Calculated properties

lanthanum titanium vanadium oxide (La2TiVO6) (R-3, No. 148) was studied in HSE06, where its magnetic moment equals 0.0 μB/atom.
LuInN2 (Pmc21) was studied in HSEsol, where its cell volume per atom equals 16 Å3/atom.